compound, case, theory, remark, result
bare Pt(111), "ordered monolayer of the thiol C7H8S (R-SH → RS* + ½ H2, R = benzyl), 5 molecules per nm², 2 per cell", BEEF-vdW on rev-vdW-DF2 geometries, not checked against measurements, "per-molecule reaction energy ΔEr (from the uncoated surface and gaseous reactant, ΔEr < 0 favorable) -1.20 eV; substrate workfunction (WF) before SAM deposition 5.92 eV"
interstitial oxygen in amorphous indium gallium zinc oxide (In:Ga:Zn = 2:1:3), averaged across sites, HISS, a learned potential made the glass; not checked against measurements; it may sooner change its charge at some sites; a lower hop is often missed; the sites that gave a value needn't be typical, "lowest single-hop barrier (charge -2, the spare oxide ion moves on) 1.04 eV"
Al diffusion along the fcc Ir Σ3[11̄0](112) STGB, -, DFT-PBEsol, the same calculation in r2SCAN missed its lab check; may depend on the cell's width, "activation energy in the easiest direction minus the bulk value -1.37 eV; Ea,gb(min) − Ea,bulk + ΔE_seg -1.46 eV"
isolated Mg adatom on Al(111), -, transition-state theory on RPBE with r2SCAN+rVV10's prefactor, "the same calculation in r2SCAN+rVV10 missed its lab check on barriers; only a scale, as the barrier is under 3 kT", Γ_hop per path in the easiest direction at 25 °C 7e+11 s⁻¹; Γ_hop per path in the easiest direction at 100 °C 8.6e+11 s⁻¹; Γ_hop per path in the easiest direction at 250 °C 1.1e+12 s⁻¹; Γ_hop per path in the easiest direction at 400 °C 1.2e+12 s⁻¹